* tetragonal Sc$_2$Ti in I4/mmm, No. 139, spin polarisation off: DFT (r2SCAN) E$_{form}$ 0.1 eV atom⁻¹
* monoclinic Ca$_7$CuV$_8$O$_{16}$ in C2/m, No. 12: r2SCAN+U E$_{form}$ -2.6 eV atom⁻¹
* hexagonal DyRhBi in P-62m, No. 189: DFT (r2SCAN) E$_{form}$ -0.8 eV atom⁻¹
* ReB26N27 in Cm: r2SCAN+rVV10 E$_{form}$ -1.3 eV atom⁻¹